Simulation summary

Compound, Case, Functional, Remark, Result
"ionizing electron–CF3CH2OCF2CHF2 collision yielding a rearranged CHF2CF2O cation, neutral CF3CH2 and 2 free electrons in the gas phase", "parent molecule: 1,1,2,2-tetrafluoroethyl 2,2,2-trifluoroethyl ether", B2GP-PLYP-D3(BJ)//ωB97X-D3(BJ), this method's mean absolute error is over its lab check's limit, minimum energy thermochemically required for the reaction at 0 K 11.25 eV
(0001) surface of β-Si3N4 with NH2 and NH coverages of 6.0 and 6.0 nm⁻², "Ru atom (in C5H5Ru; bonded to 5 C, and to 2 N of the surface) of the adsorbed product of the step N-H* + RuCp2 → N-Ru(C5H5)* + CpH, surface coverage 0.67 nm⁻²", PBEsol ΔSCF on r2SCAN+rVV10 geometries, "its lab check passed, but had no case like this; its calibration, in a metal, may not carry over; the product may have lower forms; less sure for a transition metal in a compound", ruthenium 3d5/2 ionisation energy referred to the adsorbate-free surface's vacuum level after calibration against a single measured line 284.18 eV
decomposition of surface-bound CF3C(O)CC(O)CF2O to surface-bound CF2C(O)CC(CF3)O and oxygen adatom on Cu(111), -, r2SCAN+rVV10//rev-vdW-DF2, the same calculation in rev-vdW-DF2 missed its lab check, reaction barrier measured from the adsorbed reactant 1.59 eV
Al2O3 (amorphous), "reaction Al-O + HBr → Al-Br + H-O of one molecule with one Al-O bond, one site selected for a low-lying product, d(Al–O) = 1.72 Å, ∠Al–O–Al = 127° and 148° involving this bond, attacked Al with 4 O neighbors, leaving O with 3 Al", PBE0-D3(BJ) on r2SCAN+rVV10 geometries, the same calculation in r2SCAN+rVV10 missed its lab check on reaction energies; a learned potential made the glass; other bonds change too; the search is unsure in glasses with a metal; the molecule falls apart with no barrier; the attacked bond doesn't fully break, "reaction energy ΔE referenced to the isolated molecule and the bare glass, negative if favorable -0.59 eV"